First-principles data

Within DFT-PBEsol, Sr2TeO5 (space group C2/c, No. 15) is found to have an electron band mass of 0.45 m₀.
ordered Hf0.25Zr0.75O2 (space group P-4m2, No. 115) was studied in r2SCAN+D3(BJ), where its electron band mass equals 0.90 m₀.
Ga2Al2BP5 (space group R3m, No. 160) (-1.5% uniaxial strain along [11-20]) was studied in DFT-r2SCAN, where its electron band mass equals 0.22 m₀.
Within DFT-PBE, Pb2ZrSnO6 (space group I4mm, No. 107) is found to have an electron band mass of 0.33 m₀.
AsNbO4 (space group Pna21, No. 33) was studied in DFT-PBE, where its electron band mass equals 2.89 m₀.
Within DFT-PBE, Lu2InN3 (space group Immm, No. 71) is found to have an electron band mass of 0.37 m₀.
Within DFT-PBEsol, ordered Ba0.5Ca0.5F2 (space group R-3m, No. 166) (-0.75% biaxial strain in the (11-20) plane) is found to have an electron band mass of 0.50 m₀.
Within DFT-r2SCAN, TiGeN2O (space group Cc, No. 9) (+2.25% shear strain between [001] and [100]) is found to have an electron band mass of 2.12 m₀.
SnGe6SeTe6 (space group Cm, No. 8) was studied in DFT-PBE, where its electron band mass equals 0.30 m₀.
Within DFT (LDA), a free-standing 2D crystal of lead monoxide (PbO) (on the lattice of SnO) (remark: doubtful: it relaxed to a cell whose proportions differ from the given one's by over 8%) is found to have an electron band mass of 0.31 m₀.
Within DFT (LDA), InSc3Al2N6 (space group Cm, No. 8) is found to have an electron band mass of 0.69 m₀.
zinc-blende aluminium phosphide (+2.4% uniaxial strain along [110]) was studied in DFT (LDA) (remark: doubtful: the result may have an error that comes from the set-up or the analysis), where its electron band mass equals 0.34 m₀.
Within DFT-PBE, Cd6S5Se (space group P3m1) is found to have an electron band mass of 0.10 m₀.
Within DFT-PBEsol, HfMoO5 (space group I4mm, No. 107) (remark: doubtful) is found to have an electron band mass of 0.44 m₀.
Within PBEsol+D3, Si2GeO6 (space group C222, No. 21) is found to have an electron band mass of 1.68 m₀.
Within mBJ, RbO4Cl (space group F-43m) (+2.4% biaxial strain in the (001) plane, other dimensions held) is found to have an electron band mass of 1.12 m₀.
RbKCd2F6 (space group Fm-3m, No. 225) was studied in PW91, where its electron band mass equals 0.44 m₀.
ordered Ga0.5Al0.5N (space group P3m1, No. 156) (+4.5% biaxial strain in the (0001) plane) was studied in GLLB-SC, where its electron band mass equals 0.24 m₀.
Sr3AsSb (space group Pm-3m, No. 221) (at 1.5 GPa) was studied in BLYP (remark: doubtful: the gap is so narrow that the bands may be inverted), where its electron band mass equals 0.03 m₀.
Within revTPSS, Ba2ZrTiO6 (space group P4/mmm, No. 123) (+3% biaxial strain in the (100) plane) is found to have an electron band mass of 0.62 m₀.
Within DFT-r2SCAN, Rb2AgI3 (space group P-3m1, No. 164) (on the lattice of K2AgI3) is found to have an electron band mass of 0.33 m₀.
Ce3SnO8 (space group C2/m, No. 12) was studied in DFT-r2SCAN (remark: doubtful), where its electron band mass equals 6.04 m₀.
Within DFT (LDA), Cd3SeTe2 (space group Imm2, No. 44) (+3.6% shear strain between [010] and [100]) is found to have an electron band mass of 0.05 m₀.
HfSi7C8 (space group P3m1, No. 156) was studied in GFN1-xTB (tight binding), where its electron band mass equals 4.93 m₀.